Calculated properties

With r2SCAN meta-GGA, we obtain for zinc blende ZnO co-doped with 8.33% Na and 8.33% Sc on the cation sites (unstressed, disorder represented by a single Zn40Na4Sc4O48 quasirandom cell) (remark: not checked against measurements) an energy referenced to the wurtzite polymorph of 18.4 meV per formula unit.
With r2SCAN meta-GGA, we obtain for layered hexagonal (held flat) Zn0.67Mg0.33O with Sc on 12.5% of the cation sites and compensating vacancies on 6.25% of the cation sites (stress-free, one quasi-random Zn23Mg16Sc6O48 cell) (remark: not checked against measurements) an energy referenced to the wurtzite polymorph of -7.4 meV per formula unit.
With DFT-LDA, we obtain for Zn/W co-substituted GaN in the layered hexagonal phase, kept flat, with cation-site fractions of 12.5% and 4.17%, respectively (unstressed, disorder represented by a single Ga40Zn6W2N48 quasirandom cell) (remark: not checked against measurements) an energy referenced to the wurtzite polymorph of 361.5 meV per formula unit.
With DFT (PBEsol), we obtain for Ga-doped layered hexagonal ZnO with charge-compensating cation vacancies (Ga on 8.33%, vacancies on 4.17% of cation sites), layers held flat (unstressed, disorder represented by a single Zn42Ga4O48 quasirandom cell) (remark: not checked against measurements) an energy referenced to the wurtzite polymorph of 94.3 meV per formula unit.
With r2SCAN+rVV10, we obtain for halite-type ZnO with manganese replacing 25% of the host cations (unstressed, disorder represented by a single Zn36Mn12O48 quasirandom cell) (remark: this method missed its lab check; an electronic state is unsure; a structure has almost no gap, so the k-mesh may be too coarse) an energy referenced to the wurtzite polymorph of 99.2 meV per formula unit.
Calculations on Sc-doped layered hexagonal Zn0.67Mg0.33O with charge-compensating cation vacancies (Sc on 4.17%, vacancies on 2.08% of cation sites), layers held flat (unstressed, disorder represented by a single Zn29Mg16Sc2O48 quasirandom cell) with r2SCAN meta-GGA (remark: not checked against measurements) yield an energy referenced to the wurtzite polymorph of 20.9 meV per formula unit.
With DFT (PBEsol), we obtain for cubic (B1) Al0.75Sc0.25N with 8.33% cation-site Ti and 8.33% anion-site C substitution (unstressed, disorder represented by a single Al32Sc12Ti4C4N44 quasirandom cell) (remark: the same calculation in r2SCAN+rVV10 missed its lab check) an energy referenced to the wurtzite polymorph of 34.8 meV per formula unit.
With r2SCAN+rVV10, we obtain for zinc blende ZnO with Mn on 4.17% of the cation sites (stress-free, one quasi-random Zn46Mn2O48 cell) (remark: not checked against measurements) an energy referenced to the wurtzite polymorph of 16.8 meV per formula unit.